crystal	space group	method	remark	formation enthalpy [eV/atom]
Cs₄PdPtH₄	Cmmm, #65	optB88-vdW	-	-0.4
SrAu₂	Fd-3m, #227	SevenNet-l3i5 (machine-learned potential)	-	-0.6
BaCa3Zn4Ge4	C2/m	HSE	-	-0.5
SrGe₂Se₃	P-3m1, #164	PET-OMat-S (machine-learned potential)	-	-0.8
Rh3Cd	P63/mmc	LDA	-	0.1
SrCaIr₄Ge₄	Cmmm, #65	r²SCAN	-	-0.7
MgHfIrAl	F-43m, #216	LDA	-	-0.7
MgPt2In	Pmm2	PET-OMat-S (machine-learned potential)	-	-0.6
Rb₂AgBiCl₆	Fm-3m, #225	GGA-PBEsol	-	-1.3
La2Rh6BC	Fm-3m	MS1	-	-0.5
FrCsAg2Te2	P-3m1	r²SCAN	-	-0.8
W₂Ni₆MgZn₃	I4mm, #107	MS-B86bl	-	-0.1
Fe₃PdN	Pm-3m, #221	RPA@PBEsol	doubtful: it includes the strain energy of another functional's geometry	-0.2
Pb₃SSe₂	C2/c, #15	HSE	-	-0.6
Ge₂N₂O	Cmc2₁, #36	r2SCAN+D3(BJ)	doubtful: it includes the strain energy of another functional's geometry	-0.7
NiGe₂	Pnnm, #58	r2SCAN+rVV10	-	-0.1